Calculations on CoNi4Ag3 in P4mm (+1.5% biaxial strain in the (100) plane) with MACE-MPA-0 (machine-learned potential) yield a total energy per atom referenced to zero strain of 2.806 meV atom⁻¹ and an average in-plane stress (tensile positive) of 2.102 GPa.

Calculations on V3Ru2 in P4/mmm (+2% biaxial strain in the (110) plane, other dimensions held) with r²SCAN (remark: doubtful) yield a total energy per atom referenced to zero strain of 18.13 meV atom⁻¹.

With MACE-MPA-0 (machine-learned potential), we obtain for Ru₃Pd₃Al₅Sn in Cmm2 (+1% biaxial strain in the (001) plane) a total energy per atom referenced to zero strain of 2.519 meV atom⁻¹ and an average in-plane stress (tensile positive) of 2.775 GPa.

Calculations on Sr₃Ta₂O₈ in R-3m (+2% uniaxial strain along [1-100]) with MACE-MPA-0 (machine-learned potential) (remark: doubtful: the cells may differ in a second way, such as a distortion that only some of them made, so their differences needn't come from the stated change) yield a total energy per atom referenced to zero strain of -3.206 meV atom⁻¹ and a uniaxial normal stress (compression negative) of -0.157 GPa.